Computed values

[r2SCAN+rVV10] Hf₈FeBe₇Cs₂Te₈ (space group P1, triclinic): volume = 24.2 Å³/atom
[HSE06] Sn₂HfS₆ (space group P3̄1m, trigonal): volume = 26.8 Å³/atom
[r2SCAN+rVV10] ordered Cd₀.₅Zn₀.₅Se₀.₅S₀.₅ (space group I2₁2₁2₁, orthorhombic): volume = 23.6 Å³/atom
[r²SCAN] ordered Ni₃Cd₀.₅Zn₀.₅B₂ (space group C2/m, monoclinic): volume = 9.7 Å³/atom